DFT results

Formula & Space group & Method & Mean atomic volume [Å³/atom] \\
\hline
La2IrRh2Hg & C2/m & HSE12s & 20 \\
Ag$_{2}$Rh$_{4}$Sc$_{2}$B & #139 & BEEF-vdW & 15 \\
AuLa$_{2}$P$_{2}$O & #12 & MACE-MPA-0 (machine-learned potential) & 21 \\
Ti2CoNiSi2 & Pmc21 & PBEsol & 13 \\
Au$_{2}$TlKTe$_{2}$ & #164 & PET-MAD-S 1.6 (machine-learned potential) & 31 \\
CaSn2S3 & I4/mmm & PBEsol & 23 \\
Al$_{3}$AgSc$_{3}$Ge$_{2}$ & #189 & PBEsol & 18 \\
BiInRb$_{2}$I$_{6}$ & #225 & r²SCAN-L & 49 \\